Calculated properties

r2SCAN+rVV10 run on NaCl-type ScO finished: density = 4.65 g/cm³, cohesive energy = 6.72 eV/atom, states at Fermi level = 0.446 per eV per atom
r2SCAN+U+rVV10 run on TaVO5 [P21/c] finished: density = 4.67 g/cm³, energy above competing phases = -12 meV/atom
r2SCAN+rVV10 run on RuAsTe [P21/c] finished: density = 8.52 g/cm³, energy above competing phases = -50 meV/atom, cohesive energy = 4.56 eV/atom; vs measured: density 8.58 g/cm³ (arsenopyrite type, 298 K, X-ray density)
r2SCAN run on Pb7PdCr8O32 [P1] finished: density = 5.81 g/cm³, energy above competing phases = 21 meV/atom, cohesive energy = 4.66 eV/atom